Within PET-MAD-S 1.6 (machine-learned potential), trigonal PdPtSbNa in P3m1, No. 156 is found to have an elastic modulus C44 of 29.37 GPa and a Hill-averaged Poisson ratio of 0.407.
hexagonal MoAl5 in P6322, No. 182 was studied in PET-MAD-S 1.6 (machine-learned potential), where its elastic modulus C44 equals 89.99 GPa.